DFT results

Crystal, System, Theory, Remark, Initial-state ΔBE(O 1s) vs. the O mean in the defect-free film [eV], Initial-state O 1s core-level binding energy shift relative to the same atom in the defect-free structure [eV]
amorphous In-Ga-Zn oxide (In:Ga:Zn = 1:3:2), "O atom (bonded to 3 Ga; 3.75 Å from the defect) at an O vacancy holding two H (charge 0; as two H on metals; the missing O was bonded to 2 Ga and 1 Zn; nearest metals Ga at 1.7 Å, Zn at 2.0 Å, Ga at 2.0 Å, Ga at 3.1 Å and In at 3.4 Å)", r2SCAN, not checked against measurements; a learned potential made the glass; with the core hole its sign may differ, 0.45, -0.03
"amorphous mixed oxide of indium, gallium and zinc in the atomic proportions 1:1:2", "O atom (bonded to 1 In, 1 Ga and 1 Zn; 2.62 Å from the defect) at interstitial H (charge +1; as a hydroxyl; nearest metals In at 2.5 Å, Zn at 2.5 Å, Zn at 2.5 Å, Ga at 2.9 Å and In at 3.2 Å)", r2SCAN, "not checked against measurements; a learned potential made the glass; without the cell's charged background, about 0.2 eV higher per unit of positive charge; with the core hole its sign may differ", -0.10, -0.03
"amorphous mixed oxide of indium, gallium and zinc in the atomic proportions 5:1:3", "O atom (bonded to 3 In; 3.38 Å from the defect) at an O vacancy (charge +2; the missing O was bonded to 3 In; nearest metals In at 2.3 Å, In at 2.6 Å, In at 2.6 Å, Zn at 2.9 Å and In at 2.9 Å)", r2SCAN, "not checked against measurements; a learned potential made the glass; without the cell's charged background, about 0.2 eV higher per unit of positive charge; with the core hole its sign may differ", -0.45, 0.04
"amorphous mixed oxide of indium, gallium and zinc in the atomic proportions 2:2:1", "O atom (bonded to 2 Ga and 1 Zn; 2.91 Å from the defect) at interstitial H (charge +1; as a hydroxyl; nearest metals Zn at 2.3 Å, Zn at 2.5 Å, In at 2.7 Å, Ga at 2.9 Å and Ga at 3.0 Å)", r2SCAN, "not checked against measurements; a learned potential made the glass; includes a lasting rearrangement of the glass; without the cell's charged background, about 0.2 eV higher per unit of positive charge; with the core hole its sign may differ", -0.11, 0.02
"InGaZnO4 (amorphous, quench rate = 270 K/ps)", "O atom (bonded to 2 In and 1 Ga; 3.07 Å from the defect) at interstitial H (charge +1; as a hydroxyl; nearest metals Zn at 2.6 Å, In at 2.6 Å, In at 2.7 Å, Ga at 3.4 Å and Ga at 3.4 Å)", r2SCAN, "not checked against measurements; a learned potential made the glass; without the cell's charged background, about 0.2 eV higher per unit of positive charge; with the core hole its sign may differ", 0.44, -0.03
"amorphous mixed oxide of indium, gallium and zinc in the atomic proportions 2:1:2", "O atom (bonded to 2 In and 2 Zn; 3.70 Å from the defect) at an O vacancy (charge 0; the missing O was bonded to 1 In and 2 Ga; nearest metals Ga at 1.6 Å, Ga at 1.6 Å, In at 2.7 Å, Ga at 3.2 Å and Zn at 3.3 Å)", r2SCAN, not checked against measurements; a learned potential made the glass; with the core hole its sign may differ, 0.33, 0.06
"amorphous mixed oxide of indium, gallium and zinc in the atomic proportions 2:3:1", "O atom (bonded to 4 In; 2.81 Å from the defect) at an O vacancy holding two H (charge +2; as one H on metal and a hydroxyl; the missing O was bonded to 2 In, 1 Ga and 1 Zn; nearest metals Ga at 1.8 Å, In at 2.2 Å, Zn at 2.5 Å, In at 2.5 Å and In at 3.6 Å)", r2SCAN, "not checked against measurements; a learned potential made the glass; without the cell's charged background, about 0.2 eV higher per unit of positive charge; with the core hole its sign may differ", -0.08, 0.34
"amorphous mixed oxide of indium, gallium and zinc in the atomic proportions 4:2:3", "O atom (bonded to 3 In; 2.45 Å from the defect) at an O vacancy holding two H (charge 0; as two H on metals; the missing O was bonded to 2 In and 2 Ga; nearest metals Ga at 1.7 Å, Ga at 2.2 Å, In at 2.4 Å, In at 2.4 Å and Zn at 3.6 Å)", r2SCAN, not checked against measurements; a learned potential made the glass; with the core hole its sign may differ, 0.01, 0.09
"amorphous mixed oxide of indium, gallium and zinc in the atomic proportions 3:1:2", "O atom (bonded to 2 In and 2 Zn; 3.21 Å from the defect) at interstitial H (charge +1; as a hydroxyl; nearest metals Zn at 2.5 Å, In at 2.7 Å, Ga at 2.8 Å, Ga at 3.0 Å and In at 3.1 Å)", r2SCAN, "not checked against measurements; a learned potential made the glass; the structure isn't a minimum in HSE06; without the cell's charged background, about 0.2 eV higher per unit of positive charge; with the core hole its sign may differ", 0.21, 0.08
amorphous indium-zinc oxide (1:1 In:Zn), "O atom (bonded to 2 In and 2 Zn; 3.50 Å from the defect) at an O vacancy holding one H (charge +1; as H on metal; the missing O was bonded to 4 In; nearest metals In at 2.1 Å, In at 2.2 Å, In at 2.2 Å, In at 2.4 Å and Zn at 3.5 Å)", r2SCAN, "not checked against measurements; a learned potential made the glass; without the cell's charged background, about 0.2 eV higher per unit of positive charge; with the core hole its sign may differ", -0.12, 0.13
"amorphous mixed oxide of indium, gallium and zinc in the atomic proportions 1:1:4", "O atom (bonded to 1 In, 1 Ga and 2 Zn; 2.94 Å from the defect) at an O vacancy holding two H (charge 0; as two H on metals; the missing O was bonded to 1 Ga and 2 Zn; nearest metals Zn at 1.8 Å, Zn at 1.9 Å, Ga at 2.4 Å, Zn at 3.3 Å and Ga at 3.3 Å)", r2SCAN, not checked against measurements; a learned potential made the glass; with the core hole its sign may differ, 0.46, -0.28
amorphous In2O3, "O atom (bonded to 3 In; 3.33 Å from the defect) at interstitial H (charge -1; as H on metal; nearest metals In at 1.8 Å, In at 2.0 Å, In at 2.8 Å, In at 3.2 Å and In at 3.3 Å)", r2SCAN, "not checked against measurements; a learned potential made the glass; usually not the lowest form at this charge; without the cell's charged background, about 0.2 eV higher per unit of positive charge; with the core hole its sign may differ", -0.26, -0.17